crystal  space group  case  functional  m_e* [m_e]
Al2S2Se3  Cm, monoclinic  -2% uniaxial strain along [010]  r²SCAN  0.65